Calculated properties

compound  symmetry  system  method  result
V4SiC2  Cmcm  dilute Ta solute  r²SCAN  heat of solution of Ta -0.85 eV; heat of solution of Ta at saturation -0.28 eV; change of volume by one atom of Ta 4.3 Å³
Ba2CaSeO6 (1 1 1) surface  Fm-3m  -  r²SCAN  surface energy 1.2 J/m²
CaVSi2O6  C2/c  -  r²SCANh  formation energy -3.1 eV per atom
wurtzite AlN  -  -  r²SCAN+rVV10  hole mass in the lightest direction 0.41 mₑ; hole mass in the heaviest direction 3.67 mₑ; distance from the holes' edge to the other spin's 0.00 eV; holes' distance to the next band at their edge 0.23 eV
BaTe3  P-42_1m  -  HSE06  magnetic moment 0.0 μB per atom
NiMn31N32  I4/mmm  -  r²SCAN  largest atomic moment 3.41 μB; magnetisation 0.05 T; size of the spin polarisation at Fermi level 0.00 %; lead of parallel spins over the best other order -121 meV per magnetic atom
AgCdGaTe3 (0 1 0) surface  Cm  -  band alignment (HSE06, as a correction to r²SCAN+rVV10)  limiting barrier from rutile TiO2 by HSE06 -3.23 eV; barrier for holes from rutile TiO2 by HSE06 -3.23 eV; barrier for electrons from rutile TiO2 by HSE06 at the most stable face 0.68 eV
Hf3CN2  Immm  (105) surface  r²SCAN  work function 2.3 eV
Ba2Ag(PO4)2  C2/m  -  HSE06  calculated band gap 2.2 eV
NdPt3Cu2  P6/mmm  -  r²SCAN  root-mean-square Fermi velocity 5.33 10⁵ m/s; plasma frequency along a 4.04 eV; plasma frequency along b 4.04 eV; plasma frequency along c 5.21 eV
ScTi2PtN  Cmcm  -  r²SCAN  shear modulus 77 GPa; Young's modulus 201 GPa
Cu2HgSnTeS3 (0 1 0) surface  Cm  -  RPBE  adsorption energy of H by RPBE 0.20 eV